Computed values

| Formula | Symmetry | Method | Elastic shear modulus [GPa] | Young's modulus [GPa] |
|---|---|---|---|---|
| Al5 As3 S3 | Pmm2, No. 25 | r²SCAN+rVV10 | 30 | 75 |